{"compound": "corundum (Al₂O₃)", "system": "interstitial Ni, lowest-energy configuration for each charge state", "method": "hybrid DFT (HSE06)", "remark": "not checked against measurements", "change in formation energy at a hydrostatic volume change of -1.5% (charge 0) [meV]": 290, "change in formation energy at a hydrostatic volume change of +1.5% (charge 0) [meV]": -287, "change in formation energy at -2% biaxial strain in the (001) plane (charge 0) [meV]": 459, "change in formation energy at +2% biaxial strain in the (001) plane (charge 0) [meV]": -518, "change in formation energy at -1% strain under uniaxial stress along [100] in the most favourable orientation (charge 0) [meV]": 68, "change in formation energy at +1% strain under uniaxial stress along [100] in the most favourable orientation (charge 0) [meV]": -100}
{"compound": "amorphous InGaZnO_x (In/Ga/Zn molar ratio 1/3/2)", "system": "In atom (with a share of the trapped electrons; neighbours O at 2.12, 2.15, 2.20 and 2.25 Å; nearest metal Ga at 2.64 Å; 2.21 Å from the defect) at an O vacancy (charge 0; the missing O was bonded to 3 In and 1 Ga; nearest metals Ga at 1.7 Å, In at 2.2 Å, In at 2.5 Å, In at 2.6 Å and Zn at 3.1 Å)", "method": "DFT (r2SCAN)", "remark": "such values missed their lab check, which had only other elements; a learned potential made the glass", "quadrupole coupling C_Q of ¹¹⁵In [MHz]": 232, "field-gradient asymmetry η": 0.10}
{"compound": "isolated platinum adatom at a B step on Pt(111)", "method": "DFT (PBEsol)", "distance to the nearest Pt atom (at the step's foot) [Å]": 2.56, "Bader charge (at the step's foot) [e]": -0.05, "magnitude of its Hirshfeld spin moment (at the step's foot) [μB]": 0.00}
{"compound": "dissociation of gaseous Nb(OH)₄ into Nb(OH)₃ and OH", "method": "PBE0-D3(BJ)//ωB97X-D3(BJ)", "remark": "not checked against measurements; a ground state's spin is unsure", "bond dissociation energy at 0 K [eV]": 4.57}
{"compound": "amorphous InGaZnO_x (In/Ga/Zn molar ratio 3/1/2)", "system": "Ga atom (bonded to 5 O at 1.82 to 2.12 Å), non-defective cell, melt-quench realization 1", "method": "r2SCAN with semicore states", "remark": "such values missed their lab check; a learned potential made the glass", "quadrupole coupling C_Q of ⁷¹Ga [MHz]": -19.0}
{"compound": "gaseous MgH⁺", "system": "singlet, cation of: magnesium monohydride", "method": "ωB97X-D3(BJ)", "Hirshfeld charge on the Mg atom [e]": 1.10, "Hirshfeld charge on the H atom [e]": -0.10}
{"compound": "alpha-Si3N4", "space_group": "P31c", "system": "interstitial P", "method": "hybrid DFT (HSE06)", "remark": "a lower state may be missing; the host's gap may be too narrow; this method missed its lab check", "transition level above valence band (+3/+2) [eV]": 0.77, "transition level below conduction band (+3/+2) [eV]": 5.37, "transition level above valence band (+2/+1) [eV]": 1.82, "transition level below conduction band (+2/+1) [eV]": 4.32, "transition level above valence band (+1/0) [eV]": 2.54, "transition level below conduction band (+1/0) [eV]": 3.59}
{"compound": "perovskite cell of 8 CaTiO₃ units with 1 of its titanium atoms replaced by hafnium", "system": "cell and ions fully relaxed at 0 GPa, P1", "method": "r2SCAN+rVV10", "remark": "not checked against measurements", "share of O in the valence band edge": 0.95, "share of Ti in the conduction band edge": 0.95}
{"compound": "Cl-loss channel forming WClBr₂⁻ in DEA to gaseous WCl₂Br₂", "method": "ωB97M-V//ωB97X-D3(BJ)", "remark": "not checked against measurements", "thermochemical threshold energy at 0 K [eV]": 1.79}
{"compound": "B-Ta₂O₅", "system": "substitutional Li impurity at the Ta site", "method": "DD-RSH-CAM", "remark": "a charge may not be stable", "transition level above valence band (+1/0) [eV]": 2.20, "transition level below conduction band (+1/0) [eV]": 3.45, "transition level above valence band (0/-1) [eV]": 2.36, "transition level below conduction band (0/-1) [eV]": 3.29}
{"compound": "the reaction Al(acac)(CH3)* → Al(acac)* + CH3* on Al-terminated θ-CuAl2(001) precovered with 10.9 O per nm²", "system": "1.46 nm² cell, acac: acetylacetonate", "method": "r2SCAN+rVV10//rev-vdW-DF2", "remark": "the same calculation in rev-vdW-DF2 missed its lab check on clean surfaces' barriers; the surface itself rearranges; the layer rearranges into a lower form than its reference; the layer has a lower arrangement that the search missed; the barrier may be too high, as the path starts above the reactants' lowest state; counts from the reactant's rearranged layer; the top may be too high, as its layer is in a higher form than the reactant's; may include a further rebuilding of the surface; the path may rise further; only an estimate, as no saddle converged", "activation barrier from the adsorbed reactant [eV]": 1.42}
{"compound": "gaseous Ti(NEt2)2", "system": "name: bis(diethylamido)titanium", "method": "B2GP-PLYP-D3(BJ)//ωB97X-D3(BJ)", "remark": "not checked against measurements; spin-contaminated", "adiabatic electron affinity [eV]": 0.09, "anion vertical detachment energy [eV]": 0.13}
{"compound": "SiClN(CH₃)₂(a) → N(CH₃)₂(a) + SiCl(a) at the Si-terminated TaSi₂(101̄2) surface", "method": "harmonic transition-state theory on rev-vdW-DF2", "remark": "this method missed its lab check on barriers", "log10 of the forward rate constant in s⁻¹ (200 °C)": 8.9, "log10 of the forward rate constant in s⁻¹ (300 °C)": 9.6, "log10 of the forward rate constant in s⁻¹ (400 °C)": 10.2, "log10 of the backward rate constant in s⁻¹ (300 °C, per site at unit coverages)": 7.7}
{"compound": "a free-standing (010) film of 10 cation layers cut from β (C2/m) Ga2O3", "system": "indexed on a 12.2 × 3.0 × 5.8 Å cell, with 3 HF taken up on each face per 69 Å² cell", "method": "r2SCAN+rVV10", "remark": "not checked against measurements", "mean cation Bader charge in cation layer 1 (counted from the surface, mean of both faces) [e]": 1.95, "mean cation Bader charge in cation layer 2 (counted from the surface, mean of both faces) [e]": 1.96, "mean cation Bader charge in cation layer 3 (counted from the surface, mean of both faces) [e]": 1.95, "mean cation Bader charge in cation layer 4 (counted from the surface, mean of both faces) [e]": 1.96, "mean cation Bader charge in cation layer 5 (counted from the surface, mean of both faces) [e]": 1.95}
{"compound": "cyclo[CCCH(O)CHCHCH] adsorbed on Ir(211)", "method": "rev-vdW-DF2", "net Bader charge on the adsorbate [e]": -0.82, "work function change on adsorption (one adsorbate per 1.09 nm²) [eV]": -0.67, "highest harmonic wavenumber of the adsorbate [cm-1]": 3087}
{"compound": "amorphous SiO2 with 4.1 OH per nm²", "system": "etch step (*O)3Si(OH) + H2O(g) → (*O)2Si(OH)2 + *OH (H2O breaking the Si-O back bond), at a site where one Si atom starts bonded to O at 1.59, O at 1.61, O at 1.64, O at 1.65 Å, 1.45 nm² cell", "method": "transition-state theory on ωB97M-V//r2SCAN+rVV10 with a CCSD(T) cluster correction", "remark": "r2SCAN+rVV10 missed its lab check on barriers; a higher saddle may lie on the way; one patch of a glass that a learned potential made; one site of one small amorphous model; the surface is metastable, as it has a lower form", "log10 of the rate of crossing the barrier in s⁻¹ (from the gas at 1 Torr, per free site, 25 °C)": -17.2, "log10 of the rate of crossing the barrier in s⁻¹ (from the gas at 1 Torr, per free site, 250 °C)": -9.1, "log10 of the rate of crossing the barrier in s⁻¹ (from the gas at 1 Torr, per free site, 600 °C)": -4.8, "log10 of the rate constant of crossing the barrier in s⁻¹ (from the adsorbed state, 25 °C)": -16.2, "log10 of the rate constant of crossing the barrier in s⁻¹ (from the adsorbed state, 250 °C)": -3.8, "log10 of the rate constant of crossing the barrier in s⁻¹ (from the adsorbed state, 600 °C)": 2.7}